When polar orthorhombic (Pca21) ZrO2 with Si on 6.25% of the cation sites, with the dopants filling adjacent cation planes in turn, normal to the polar phase's b axis (stress-free, Zr30Si2O64 cell, single domain, axis 1 the long one and 3 along the polarization as counted from fluorite) is calculated with GGA-PBEsol (remark: not checked against measurements), the elastic constant C44 is 73 GPa, the elastic constant C55 is 58 GPa and the elastic constant C66 is 96 GPa.
We ran DFT-LDA on scandium-doped Hf₀.₅Zr₀.₅O₂ in the polar Pca2_1 phase, Sc on 6.25% of cation sites with compensating V_O on 1.56% of O sites (coherently strained (001) film, -2% biaxial, disorder represented by one Hf₁₅Zr₁₅Sc₂O₆₃ quasirandom cell, single ferroelectric domain, 1-axis long, 3-axis parallel to the fluorite-referenced polarization) (remark: not checked against measurements) and found that its elastic constant C44 is 85 GPa, its elastic constant C55 is 97 GPa and its elastic constant C66 is 138 GPa.
We ran r2SCAN+rVV10 on gadolinium-doped ZrO₂ in the polar Pca2_1 phase, Gd on 6.25% of cation sites with compensating V_O on 1.56% of O sites (coherently strained (111) film, 0% biaxial, disorder represented by one Zr₃₀Gd₂O₆₃ quasirandom cell, single ferroelectric domain, 1-axis long, 3-axis parallel to the fluorite-referenced polarization) (remark: not checked against measurements) and found that its elastic constant C44 is 75 GPa, its elastic constant C55 is 75 GPa and its elastic constant C66 is 110 GPa.
We ran DFT-LDA on polar orthorhombic (Pca21) ZrO2 with La on 12.5% of the cation sites and Ta on 12.5% of the cation sites (stress-free, one quasi-random Zr24La4Ta4O64 cell, single domain, axis 1 the long one and 3 along the polarization as counted from fluorite) (remark: not checked against measurements) and found that its elastic constant C44 is 68 GPa, its elastic constant C55 is 58 GPa and its elastic constant C66 is 95 GPa.